LiHoS2 (P-42_1m, no. 113) by PBEsol, with HSE06's band energies → n-type weighted mobility μn(md*/m0)^(3/2) 20 cm²/Vs, c-axis electron mobility 71 cm²/Vs